DFT results

DFT (PBEsol) run on Al at the bcc Mo Σ5(001) twist boundary, solute coverage of 1.01 nm⁻² (remark: the same calculation in r2SCAN missed its lab check) finished: segregation energy at the most stable site, relative to the most stable site in bulk Mo (negative = bound) = -0.21 eV